First-principles data

With r2SCAN, we obtain for Pt4Pd3Fe2 (No. 12) a total DOS at the Fermi energy calculated with SOC of 0.73 per eV per atom.

With r2SCAN, we obtain for ZnCoFeTi (No. 47) an average volume per atom of 12.7 A^3/atom.

Calculations on Zn3Pt4V (No. 123) with r2SCAN yield a stiffness matrix element C11 of 348 GPa, a stiffness matrix element C12 of 92.3 GPa, a stiffness matrix element C13 of 165 GPa, a stiffness matrix element C33 of 262 GPa, a stiffness matrix element C44 of 95.2 GPa and a stiffness matrix element C66 of 64.8 GPa.

Calculations on InAuRa2O4 (No. 123) with r2SCAN yield a heat of formation of -2.03 eV atom⁻¹.

Calculations on Ni4CuAl (P-1) with r2SCAN yield a ρλ along the worst axis of 12.3 ×10⁻¹⁶ Ω m² and a transport spin polarisation of 62 %.

Calculations on RbMo3Te3 (P63/m) with r2SCAN+rVV10 yield a computed band gap in the presence of spin-orbit coupling of 0.00 eV.

Calculations on Pt9LaSr2 (No. 166) with r2SCAN yield a ρλ along the worst axis of 29.4 ×10⁻¹⁶ Ω m².

Calculations on GaZn2Ba (No. 38) with r2SCAN yield an ε_2 at 0.5 eV excluding the intraband (Drude) term of 59, an ε_2 at 0.75 eV excluding the intraband (Drude) term of 30, an ε_2 at 1 eV excluding the intraband (Drude) term of 25, an ε_2 at 1.25 eV excluding the intraband (Drude) term of 20, an ε_2 at 1.5 eV excluding the intraband (Drude) term of 21 and an ε_2 at 2 eV excluding the intraband (Drude) term of 18.

Calculations on C14H14N4O6 (No. 2) with r2SCAN+rVV10 yield a heat of formation of -0.39 eV atom⁻¹.

With r2SCAN, we obtain for LaScB2O6 (No. 148) an electron effective mass in the ab plane of 6.7 m_e and a m_e* along c of 15 m_e.

With r2SCAN, we obtain for rhombohedral AlPd an average volume per atom of 14.3 A^3/atom.

With r2SCAN, we obtain for W2Rh (I4/mmm) a nearest-neighbour Rh–Rh distance of 2.72 Å and a nearest-neighbour W–W distance of 2.72 Å.

Calculations on Y8P3Se4S (No. 166) with r2SCAN yield a Fermi-level DOS projected onto Y 4d orbitals (per eV per Y atom) of 0.48, a Fermi-level DOS projected onto P 3p orbitals (per eV per P atom) of 0.050, a Fermi-level DOS projected onto Se 4p orbitals (per eV per Se atom) of 0.063 and a Fermi-level DOS projected onto S 3p orbitals (per eV per S atom) of 0.042.

Calculations on Sn3InPd12 (No. 123) with r2SCAN yield a heat of formation of -0.49 eV atom⁻¹.

Calculations on InCo3Ti2 (No. 123) with r2SCAN + SOC yield a spin-only magnetisation of 0.16 T.

With r2SCAN, we obtain for RuPrO3 (No. 62) a B/G of 3.10, a P-wave velocity V_P of 6.04 km/s, a transverse sound velocity of 2.87 km/s, a mean acoustic wave velocity of 3.23 km/s, a Debye temperature of 415 K and a κ_min of 1.2 W m⁻¹ K⁻¹.